the gas-phase dissociation Si(NMe2)2 → Si(NMe2) + NMe2 was studied in r²SCAN-D4//ωB97X-D3(BJ) (remark: not checked against measurements), where its ΔE_diss(0 K) equals 3.26 eV.
the CBr2 + O channel of gas-phase COBr2 dissociation was studied in r²SCAN-D4//ωB97X-D3(BJ) (remark: not checked against measurements), where its ΔE_diss(0 K) equals 7.39 eV.
Within CCSD(T)//ωB97X-D3(BJ), gas-phase C2H5Cl fragmentation yielding CH2Cl and CH3 (parent molecule: chloroethane) (remark: not checked against measurements) is found to have a ΔE_diss(0 K) of 3.76 eV.
the gas-phase dissociation Sn(tBu)(NMe2)2 → Sn(NMe2)2 + tBu was studied in B2GP-PLYP-D3(BJ)//ωB97X-D3(BJ) (remark: not checked against measurements), where its ΔE_diss(0 K) equals 0.53 eV.
Within ωB97M-V//ωB97X-D3(BJ), the GaH(NiPr2) + H channel of gas-phase GaH2(NiPr2) dissociation (remark: not checked against measurements) is found to have a ΔE_diss(0 K) of 3.47 eV.
the gas-phase dissociation HfH → Hf + H was studied in r²SCAN-D4//ωB97X-D3(BJ) (remark: not checked against measurements; an atom's spin-orbit lowering may be too small), where its ΔE_diss(0 K) equals 2.80 eV.
the gas-phase dissociation BMe2I → BMeI + CH3 was studied in r²SCAN-D4//ωB97X-D3(BJ) (remark: not checked against measurements), where its ΔE_diss(0 K) equals 4.09 eV.
Within r²SCAN-D4//ωB97X-D3(BJ), the gas-phase dissociation Mo(allyl)(CO)2 → Mo(allyl)(CO) + CO (remark: not checked against measurements; a ground state's spin is unsure) is found to have a ΔE_diss(0 K) of 2.03 eV.
gas-phase Ru(CO)2(N2) fragmentation yielding Ru(CO)(N2) and CO was studied in r²SCAN-D4//ωB97X-D3(BJ) (remark: not checked against measurements), where its ΔE_diss(0 K) equals 1.98 eV.
the gas-phase dissociation AlH(NEtMe2) → AlH + NEtMe2 was studied in ωB97M-V//ωB97X-D3(BJ) (remark: not checked against measurements), where its ΔE_diss(0 K) equals 0.69 eV.
Within PBE0-D3(BJ)//ωB97X-D3(BJ), the gas-phase dissociation PH(OMe) → PH + OCH3 (remark: not checked against measurements) is found to have a ΔE_diss(0 K) of 3.20 eV.
the SnClI + I channel of gas-phase SnClI2 dissociation was studied in r²SCAN-D4//ωB97X-D3(BJ) (remark: not checked against measurements), where its ΔE_diss(0 K) equals 1.08 eV.
the gas-phase dissociation Al(CH2SiMe3)Cl2 → AlCl2 + CH2SiMe3 was studied in B2GP-PLYP-D3(BJ)//ωB97X-D3(BJ) (remark: not checked against measurements), where its ΔE_diss(0 K) equals 3.62 eV.
Within CCSD(T)//ωB97X-D3(BJ), the gas-phase dissociation GaH2Me → GaH2 + CH3 (remark: not checked against measurements) is found to have a ΔE_diss(0 K) of 3.24 eV.
Within r²SCAN-D4//ωB97X-D3(BJ), the Mn(CO)4 + I channel of gas-phase MnI(CO)4 dissociation (remark: not checked against measurements; a ground state's spin is unsure) is found to have a ΔE_diss(0 K) of 2.79 eV.
Within B2GP-PLYP-D3(BJ)//ωB97X-D3(BJ), the gas-phase dissociation MoH(CO)2 → Mo(CO)2 + H (remark: not checked against measurements; a ground state's spin is unsure) is found to have a ΔE_diss(0 K) of 2.72 eV.
Within B2GP-PLYP-D3(BJ)//ωB97X-D3(BJ), the gas-phase dissociation InBr3(SMe2) → InBr3 + Me2S (remark: not checked against measurements) is found to have a ΔE_diss(0 K) of 1.17 eV.
gas-phase Fe(C4H6)(CO) fragmentation yielding Fe(C4H6) and CO (ligand: butadiene) was studied in r²SCAN-D4//ωB97X-D3(BJ) (remark: not checked against measurements), where its ΔE_diss(0 K) equals 2.19 eV.
Within PBE0-D3(BJ)//ωB97X-D3(BJ), gas-phase Ru(CO)3(PH3) fragmentation yielding Ru(CO)3 and PH3 (remark: not checked against measurements) is found to have a ΔE_diss(0 K) of 1.62 eV.
the gas-phase dissociation PH2(CF3) → PH(CF3) + H was studied in PBE0-D3(BJ)//ωB97X-D3(BJ) (remark: not checked against measurements), where its ΔE_diss(0 K) equals 3.37 eV.
the gas-phase dissociation Zr(NMe2)3 → Zr(NMe2)2 + NMe2 was studied in ωB97M-V//ωB97X-D3(BJ) (remark: not checked against measurements; a ground state's spin is unsure; spin-contaminated), where its ΔE_diss(0 K) equals 3.84 eV.
the MoClBr3 + Br channel of gas-phase MoClBr4 dissociation was studied in PBE0-D3(BJ)//ωB97X-D3(BJ) (remark: not checked against measurements), where its ΔE_diss(0 K) equals 1.26 eV.
Within r²SCAN-D4//ωB97X-D3(BJ), the gas-phase dissociation AlH2(SiMe3) → AlH2 + SiMe3 (remark: not checked against measurements) is found to have a ΔE_diss(0 K) of 2.67 eV.
the gas-phase dissociation Zr(OMe) → Zr + OCH3 was studied in B2GP-PLYP-D3(BJ)//ωB97X-D3(BJ) (remark: not checked against measurements; spin-contaminated; an atom's spin-orbit lowering may be too small), where its ΔE_diss(0 K) equals 4.83 eV.